Simulation summary

crystal; space group; case; method; remark; result
homogeneous gas-phase ligand metathesis MoBr4 + SiH3N(CH3)2 → Mo(N(CH3)2)Br3 + SiH3Br; -; -; PBE0-D3(BJ)//ωB97X-D3(BJ); "not checked against measurements; a lower saddle may exist"; transition-state enthalpy relative to the separated reactants at 298 K for the triplet pathway -4.2 kJ/mol
gaseous AlH3(C2H4); -; name: (ethylene)trihydridoaluminium; binary-encounter-Bethe (BEB) theory on G0W0 levels//ωB97X-D3(BJ); not checked against measurements; "100 eV total electron ionisation (EI) cross-section 9.37 Å²; 200 eV total electron ionisation (EI) cross-section 7.06 Å²; 500 eV total electron ionisation (EI) cross-section 3.98 Å²; 1000 eV total electron ionisation (EI) cross-section 2.38 Å²"
monoclinic ZrO2; P21/c; Tc on Zr's site, net spin 2 μB at charge -3 and 1 μB at charge -4, in a metastable form at charge -4; HISS; "one charge is never the lowest (negative U); the spin is unsure; a lower electronic state was found; one charge would lose its carrier to a band; such values missed their lab check"; "reorganization energy in charge state -3, from the optimized geometry of charge state -4 1.44 eV; Huang-Rhys parameter for charge state -3, from the relaxed geometry of charge state -4 45; ħΩ (charge -3, -3/-4 configuration coordinate) 28 meV; reorganization energy in charge state -4, from the optimized geometry of charge state -3 0.96 eV; Huang-Rhys parameter for charge state -4, from the relaxed geometry of charge state -3 28; ħΩ (charge -4, -3/-4 configuration coordinate) 28 meV"
Mo(C6H6)2(ads) on Si-terminated t-MoSi2(112) (Mo precoverage = 19.4 nm⁻²); -; slab area 1.65 × 10⁻¹⁴ cm² per cell; rev-vdW-DF2; "the surface itself rearranges; an adsorbed state may be short-lived"; "net charge of the adsorbed species by Bader analysis -2.13 e; ΔΦ_ads -0.54 eV; highest-frequency harmonic mode of the adsorbate 3068 1/cm"
the reaction H2O* + O* → 2 OH* on Si/Ti-terminated C54-TiSi2(131) (axes a < b < c); -; -; optB88-vdW//rev-vdW-DF2; the same calculation in rev-vdW-DF2 missed its lab check; activation barrier from reactants adsorbed at infinite separation 0.49 eV
aqueous reaction H2O + H16Ge10O (SMILES [OH][Ge]12[GeH2][GeH]3[GeH2][GeH]([GeH2][GeH]([GeH2]3)[GeH2]1)[GeH2]2) → H18Ge10O2 (SMILES [OH][Ge]1([OH])[GeH2][GeH]2[GeH2][GeH]([GeH3])[GeH2][GeH]([GeH2]2)[GeH2]1); -; undissociated species, c = 1 mol/L, pure H2O as implicit solvent only; LC-ωPBE-D3(BJ)/SMD//B3LYP-D4; checked against only a few measurements; ΔG_rxn at 25 °C 28.5 kJ/mol
the reaction Rh(MeCp)(chd)* → Rh(MeCp)* + chd* on Rh(111) precovered with 10.2 H per nm²; -; 1.57 nm² cell, chd: 1,3-cyclohexadiene; harmonic transition-state theory on rev-vdW-DF2; "this method missed its lab check on clean surfaces' barriers; the saddle is mainly another motion than the bond's breaking; may be too fast, as any rise to the separated fragments isn't counted"; "log10 of the forward rate constant in s⁻¹ at 200 °C -1.5; log10 of the forward rate constant in s⁻¹ at 300 °C 0.9; log10 of the forward rate constant in s⁻¹ at 400 °C 2.7"
bare β-Ga2O3(010); -; ordered monolayer of the alcohol C12H26O (R-OH → RO* + H*, R = dodecyl, H* on a surface anion), 1.46 molecules per nm², 1 per cell; rev-vdW-DF2; "this kind of calculation missed its lab check; includes a rearrangement of the surface"; coating thickness t (highest atom of the surface before coating to highest atom of the monolayer, H ignored) 5.7 angstrom
w-aluminum nitride; -; Tc-for-Al substitution, charge +1, spin 1/2, about Cs symmetry, nucleus: Al with 4 N at 1.86 to 1.92 Å, 3.14 Å from the atom with the most spin, mean of 2 alike; r2SCAN on HSE06 geometries; the isotropic part lacks core polarization; "isotropic component of the aluminum-27 hyperfine interaction 8.88 MHz; b(²⁷Al) = (A_∥ − A_iso)/2 1.26 MHz"
amorphous multicomponent oxide with In, Ga and Zn cations in a mole ratio of 2:3:1; -; O atom (neighbours Zn at 1.90 Å (which has 4 O), Ga at 2.06 Å (5 O), In at 2.15 Å (6 O), In at 2.33 Å (6 O)), defect-free, quenched sample 6, rearranged to a lower-energy structure, broadened by 1 eV, energy axis aligned to the experimental ZnO peak; r2SCAN with a full core hole; "such values missed their lab check; a learned potential made the glass"; "oxygen K-edge photoabsorption onset (defined by σ reaching 0.25 Mb) 532.11 eV; spectral centroid E_c of the oxygen K-edge absorption in the range 528 to 548 eV 538.00 eV; X-ray absorption peak energy E_p (O K edge, 1st of 3 peaks) 533.7 eV; photon energy of O K-edge absorption peak 2 of 3 538.2 eV; energy position of peak 3 of 3 in the O K-edge absorption spectrum 543.1 eV"
α-quartz silica; -; Al-for-Si substitution next to a S-for-O substitution, charge +3, atom: Al with 4 O at 1.65 to 1.89 Å, part of the defect; PBEsol ΔSCF on r2SCAN geometries; such values missed their lab check, which had only other elements; Al 2p core-level binding energy shift relative to substitutional Al on the Si site in charge state -1 6.27 eV
protonolysis reaction Ti(CH3)Cl3 + (CH3)3CNH2 → Ti((CH3)3CNH)(CH3)Cl2 + HCl in the gas phase; -; -; PBE0-D3(BJ)//ωB97X-D3(BJ); "the same calculation in ωB97M-V missed its lab check on activation energies; the saddle lies below the separated products"; singlet TS enthalpy relative to isolated reactants (T = 298 K) 44.3 kJ/mol
amorphous In-Ga-Zn oxide (In:Ga:Zn = 1:1:4); -; "Zn atom (bonded to 4 O; 3.80 Å from the defect) at an O vacancy holding one H (charge +1; as H on metal; the missing O was bonded to 1 In, 1 Ga and 2 Zn; nearest metals Ga at 1.8 Å, Zn at 2.0 Å, In at 2.5 Å, Zn at 2.6 Å and Ga at 3.2 Å)"; r2SCAN; "not checked against measurements; a learned potential made the glass; without the cell's charged background, about 0.2 eV higher per unit of positive charge; with the core hole its sign may differ"; "Zn 1s XPS binding energy shift (initial-state approximation) referenced to the mean of all Zn sites in the defect-free film 0.21 eV; initial-state ΔBE(Zn 1s) vs. the same atom without the defect 0.00 eV"
ZB gallium arsenide; -; Mn-for-Ga substitution, charge -1, spin 5/2, about Td symmetry, nucleus: Ga with 4 As at 2.45 to 2.46 Å, 6.93 Å from the atom with the most spin, mean of 12 alike; HSE06; the isotropic part lacks core polarization; "A_iso(⁶⁹Ga) 0.50 MHz; ⁶⁹Ga anisotropic hyperfine parameter b (A∥ = a + 2b) 0.05 MHz"
hydroxylated wurtzite-phase ZnO(10-10) carrying 3.0 terminal and 3.0 bridging OH with 3.0 co-adsorbed H2O per nm²; -; "Si atom (in C3H9Si; bonded to 3 C, and to O of the surface) of the adsorbed product of the step O-H* + SiMe3(NMe2) → O-SiMe3* + HNMe2, adsorbed at a surface density of 0.75 × 10¹⁴ per cm²"; PBEsol ΔSCF on r2SCAN+rVV10 geometries; "its lab check passed, but had no case like this; the product may have lower forms"; Si 2p3/2 core-level binding energy (CLBE, from the surface's pre-adsorption vacuum level, aligned to one measured peak) 104.96 eV
o-hafnium oxide; Pca21; Mg-for-Hf substitution next to a Ta-for-Hf substitution, charge 0, spin 1/2, about C1 symmetry, nucleus: Ta with 7 O at 1.86 to 2.22 Å, part of the defect, 3.49 Å from the atom with the most spin; DD-PBE0 on HSE06 geometries; "this charge is never the stable one; the electron may be partly the host's own"; Voronoi spin population of the atom -0.001 electrons